Simulation summary

HSE06 ΔSCF on r2SCAN+rVV10 geometries predicts that a surface Si atom (bonded to 4 N, and to N of the adsorbate; 1.4 Å below the adsorbate-free surface's top heavy atom) beside intact adsorbed Hf(NMe2)4 on amorphous Si$_{3}$N$_{4}$ (F: 4.3 nm⁻², NH: 4.3 nm⁻²) (coverage 0.86 × 10¹⁴ cm⁻²) (remark: its lab check passed, but had no case like this; one small patch, and a learned potential made the glass; the surface is metastable, as it has a lower form) has a core-level Si 2p3/2 binding energy (from the vacuum level of the adsorbate-free surface, calibrated to one measured line) of 107.23 eV and a core-level Si 2p3/2 binding-energy shift (relative to the substrate's own line) of 0.14 eV.